Calculations on one adsorbed Re atom on an Ta(110) substrate with transition-state theory on RPBE with r2SCAN+rVV10's prefactor (remark: the same calculation in r2SCAN+rVV10 missed its lab check on barriers) yield a rate constant k_hop(25 °C) per path, easiest direction of 0.0061 s⁻¹, a rate constant k_hop(100 °C) per path, easiest direction of 5.0 s⁻¹, a rate constant k_hop(250 °C) per path, easiest direction of 11000 s⁻¹ and a rate constant k_hop(400 °C) per path, easiest direction of 740000 s⁻¹.
With HSE06 on r2SCAN geometries, we obtain for an O atom (bonded to 3 In and 1 Ga; 2.48 Å from the defect) at an O vacancy holding one H (charge -1; as H on metal; the missing O was bonded to 1 In, 1 Ga and 1 Zn; nearest metals Ga at 1.5 Å, Zn at 1.7 Å, In at 2.3 Å, Zn at 3.0 Å and Zn at 3.3 Å) in low-density a-InGaZnO4 model with ρ = 5.24 g·cm⁻³ (remark: such values missed their lab check; a learned potential made the glass; it may ionize in a larger cell; metals trap two of the electrons, and in HSE06 such forms are almost never as stable as charge +1) a ¹⁷O quadrupolar coupling constant C_Q of -3.45 MHz.
With LAK on r2SCAN geometries, we obtain for an O atom (bonded to 1 In and 2 Ga at 1.83 to 2.09 Å) (the lower in coupling of 2 such) in amorphous In-Ga oxide (In:Ga = 1:2) (defect-free, quenched sample 5) (remark: such values missed their lab check; a learned potential made the glass; the sign means little, as η is near 1) a ¹⁷O quadrupolar coupling constant C_Q of -4.56 MHz.
Calculations on Si2H6* + Cl* → SiH3SiH2* + HCl* on NiSi(010) (axes b < a < c) with mixed Ni/Si termination with harmonic transition-state theory on RPBE//rev-vdW-DF2 (remark: the barrier may be far too high, as the path may not begin at the reactant's lowest pose) yield a log10 of the reverse rate coefficient in s⁻¹ per surface site at 300 °C, for unit coverages of the reacting species of 8.8.
Calculations on a free-standing 3.04 nm thick (112) film of TaP (I41md) (28 atomic layers, unlike faces with the top one Ta-terminated, 300 K, current along [1-10], by projection on atomic spheres) with r2SCAN (remark: magnetic here, unlike the bulk, perhaps spuriously; functionals differ widely on its moments) yield a layer-resolved ballistic conductance fraction (layer 19 from the top, Ta plane) of 3.1 %, a layer-resolved ballistic conductance fraction (layer 20 from the top, P plane) of 0.3 %, a layer-resolved ballistic conductance fraction (layer 21 from the top, Ta plane) of 3.7 %, a layer-resolved ballistic conductance fraction (layer 22 from the top, P plane) of 0.4 %, a layer-resolved ballistic conductance fraction (layer 23 from the top, Ta plane) of 5.4 % and a layer-resolved ballistic conductance fraction (layer 24 from the top, P plane) of 0.5 %.
With rev-vdW-DF2, we obtain for Rh(EtCp)(cod) adsorbed on Rh(211) precovered with 7.9 O per nm² (1.78 nm² cell, cod: 1,5-cyclooctadiene) (remark: this method missed its lab check on clean surfaces) a binding energy to the surface (negative if bound) of -1.55 eV.
Calculations on randomly located silicon vacancy defects (V_Si) in hexagonal vanadium silicide VSi2 (#180) (5.8 per 100 lattice sites, i.e. 9% of the Si sublattice, ferromagnetic initialization) with PBEsol yield an approximate V share of the projected DOS at the Fermi level of 92 % and an approximate Si share of the projected DOS at the Fermi level of 8 %.
Calculations on the etch step (*O)3Si(OSi(CH3)3) + HF(g) + NH3(g) → (*O)2SiF(OSi(CH3)3) + *OH + NH3(g) (HF breaking the Si-O back bond, with NH3 as the proton's relay) on amorphous SiO2 surface with OSiMe3 and OH coverages of 2.1 and 2.1 nm⁻², respectively (at the Si atom initially coordinated to four O atoms at 1.59, 1.61, 1.65 and 1.65 Å, breaking the 1.61 Å bond, 1.45 nm² supercell) with HSE06-D3(BJ)//r2SCAN+rVV10 with a ωB97M-V cluster correction (remark: r2SCAN+rVV10 missed its lab check on barriers; a better way to the gas may need less; one patch of a glass that a learned potential made; one site of one small amorphous model) yield an overall energy barrier (largest increase from any state to a subsequent one, including desorption) of 1.21 eV.